DFT results

[r2SCAN] SrPd2GeSb in P4/nmm: width of hyperbolic range = 0.00 eV, mean interband ε2 from 800 to 2500 nm = 30
[r2SCAN] TbRhIn5 in P4/mmm: width of hyperbolic range = 0.00 eV, mean interband ε2 from 800 to 2500 nm = 28
[r2SCAN] Mg4Rh5Ge in P4/mmm: width of hyperbolic range = 0.00 eV, mean interband ε2 from 800 to 2500 nm = 29
[r2SCAN] Nd2Pd3Ge5 in Ibam: width of hyperbolic range = 0.00 eV, mean interband ε2 from 800 to 2500 nm = 42
[r2SCAN] LaPd2Sb in R-3m: width of hyperbolic range = 0.00 eV, mean interband ε2 from 800 to 2500 nm = 23
[r2SCAN] Ca3Cu2In4 in C2/m: width of hyperbolic range = 0.00 eV, mean interband ε2 from 800 to 2500 nm = 29
[r2SCAN] La3Pd2Al9 in Immm: width of hyperbolic range = 0.00 eV, mean interband ε2 from 800 to 2500 nm = 37
[r2SCAN+rVV10] CaHf4Se8 in R-3m: width of hyperbolic range = 0.70 eV, mean interband ε2 from 800 to 2500 nm = 0.78
[r2SCAN+rVV10] GaSn2Bi in R3m: width of hyperbolic range = 0.00 eV, mean interband ε2 from 800 to 2500 nm = 72
[r2SCAN] V2MoRh9 in R3m: width of hyperbolic range = 0.00 eV, mean interband ε2 from 800 to 2500 nm = 62
[r2SCAN] PdCuZn2 in Pmmn: width of hyperbolic range = 0.00 eV, mean interband ε2 from 800 to 2500 nm = 17
[r2SCAN] YNiP in P63/mmc: width of hyperbolic range = 0.00 eV, mean interband ε2 from 800 to 2500 nm = 16
[r2SCAN+rVV10] Y4CI5 in C2/m: width of hyperbolic range = 0.48 eV, mean interband ε2 from 800 to 2500 nm = 3.9
[r2SCAN] La6YAg5 in Cmmm: width of hyperbolic range = 0.00 eV, mean interband ε2 from 800 to 2500 nm = 49
[r2SCAN] Y5Ru in P4/mmm: width of hyperbolic range = 0.00 eV, mean interband ε2 from 800 to 2500 nm = 41
[r2SCAN] ZrTa4Nb5 in P4/mmm: width of hyperbolic range = 0.00 eV, mean interband ε2 from 800 to 2500 nm = 28
[r2SCAN] SrIr2Zn9 in I41/amd: width of hyperbolic range = 0.00 eV, mean interband ε2 from 800 to 2500 nm = 49
[r2SCAN] ThAm2O6 in P-3m1: width of hyperbolic range = 0.00 eV, mean interband ε2 from 800 to 2500 nm = 4.8
[r2SCAN] BaSrIn2 in P4/mmm: width of hyperbolic range = 0.00 eV, mean interband ε2 from 800 to 2500 nm = 22
[r2SCAN] YNi4ZnAl2 in R-3m: width of hyperbolic range = 0.00 eV, mean interband ε2 from 800 to 2500 nm = 45
[r2SCAN] Ca2Ni3Ga2 in C2/m: width of hyperbolic range = 0.00 eV, mean interband ε2 from 800 to 2500 nm = 26
[r2SCAN] HfTaCAs in P-6m2: width of hyperbolic range = 0.00 eV, mean interband ε2 from 800 to 2500 nm = 40
[r2SCAN] In5Bi in C2/m: width of hyperbolic range = 0.00 eV, mean interband ε2 from 800 to 2500 nm = 58
[r2SCAN] Fe5Co4 in I4/mmm: width of hyperbolic range = 0.00 eV, mean interband ε2 from 800 to 2500 nm = 20